First-principles data

| Crystal | System | Theory | Remark | Thermodynamic threshold energy at 0 K [eV] |
|---|---|---|---|---|
| the gas-phase dissociative ionization e⁻ + BiF5 → BiF4 + F⁺ + 2 e⁻ | - | PBE0-D3(BJ)//ωB97X-D3(BJ) | not checked against measurements | 19.75 |
| the gas-phase ion-pair formation e⁻ + ZnH(SMe) → Zn(SMe)⁺ + H⁻ + e⁻ | - | r2SCAN-D4//ωB97X-D3(BJ) | not checked against measurements | 10.47 |
| the gas-phase dissociative ionization e⁻ + Ru(allyl)2(CO)2 → Ru(allyl)2(CO)⁺ + CO + 2 e⁻ | - | B2GP-PLYP-D3(BJ)//ωB97X-D3(BJ) | not checked against measurements | 8.74 |
| gas-phase dissociative ionization e⁻ + As(NMe2) → As + NMe2⁺ + 2 e⁻ | - | B2GP-PLYP-D3(BJ)//ωB97X-D3(BJ) | not checked against measurements; a ground state's spin is unsure; the ion is taken intact, though it has a lower isomer | 11.03 |
| fragmentation of gaseous Si(CF3)2 into Si(CF3) and CF3⁻ upon electron capture | - | r2SCAN-D4//ωB97X-D3(BJ) | not checked against measurements | 1.23 |
| fragmentation of gaseous LaI2(OH) into LaI2 and OH⁻ upon electron capture | - | ωB97M-V//ωB97X-D3(BJ) | not checked against measurements | 3.95 |
| gas-phase dissociative electron attachment e⁻ + ZrEtCl3 → ZrCl3 + C2H5⁻ | - | B2GP-PLYP-D3(BJ)//ωB97X-D3(BJ) | not checked against measurements | 3.19 |
| the gas-phase dissociative ionization e⁻ + GeCl4(NMe3) → GeCl3(NMe3)⁺ + Cl + 2 e⁻ | - | r2SCAN-D4//ωB97X-D3(BJ) | not checked against measurements | 9.18 |
| gas-phase ion-pair formation e⁻ + Zr(NMe2)(OH) → Zr(OH)⁺ + NMe2⁻ + e⁻ | - | CCSD(T)//ωB97X-D3(BJ) | not checked against measurements; a ground state's spin is unsure | 9.57 |
| gas-phase EI fragmentation SiCl2BrI + e⁻ → [SiCl2I]⁺ + Br + 2e⁻ | - | ωB97M-V//ωB97X-D3(BJ) | not checked against measurements | 11.32 |
| gas-phase dissociative ionization e⁻ + TeHEt → TeH + C2H5⁺ + 2 e⁻ | - | CCSD(T)//ωB97X-D3(BJ) | not checked against measurements | 10.21 |
| process e⁻ + CH3CF3 → CF3⁻ + CH3 (DEA, gas phase) | parent molecule: 1,1,1-trifluoroethane | PBE0-D3(BJ)//ωB97X-D3(BJ) | not checked against measurements | 2.72 |